DFT results

With r2SCAN+D3(BJ), we obtain for C4H9N in P21/c (+6.75% shear strain between [100] and [010]) (remark: doubtful: the cell may not be fully relaxed) a hole mass (harmonic mean over directions) of 3.013 m_e.

With BLYP, we obtain for Pt₂Pd₈MgInGe₂ in #139 ((001)-plane biaxial strain: +2.4%) a density of states within about 0.4 eV of the Fermi level of 0.523 states/eV per atom.

With PET-OMat-S (machine-learned potential), we obtain for Ti2TaSn in P42/mmc a formation energy of -0.20 eV per atom.

Calculations on Be₂Cd₃SSe₄ in #119 ((001)-plane biaxial strain: -3%) with mBJ (remark: doubtful) yield a hole mass (harmonic mean over directions) of 0.482 m_e.